{"compound": "Si (Fd-3m) with C on 1.85% of the Si sites (9.2×10²⁰ cm⁻³)", "system": "periodic array of neutral dopants, at the undoped r2SCAN lattice, no spin-orbit coupling", "method": "HSE06 on r2SCAN geometries", "remark": "not checked against measurements", "number of itinerant carriers in the host bands per dopant": 0.00, "calculated bandgap of the undoped material [eV]": 1.149}
{"compound": "isolated system of one neutral molybdenum atom and one neutral palladium atom", "system": "lowest electronic state found, head-on collision, by centre-of-mass energy", "method": "scalar-relativistic ωB97M-V", "remark": "not checked against measurements", "distance of closest approach at 1000 eV [Å]": 0.688, "distance of closest approach at 3000 eV [Å]": 0.4877}